DD-PBE0 on HSE06 geometries gives the Ta-Sr pair (TaHf–SrHf) in monoclinic hafnia [P2_1/c] (charge 0, spin 1/2, about C1 symmetry, nucleus: Ta with 7 O at 1.86 to 2.23 Å, part of the defect, 3.87 Å from the atom with the most spin) a net spin on the atom (in its Voronoi cell) of 0.000 electrons.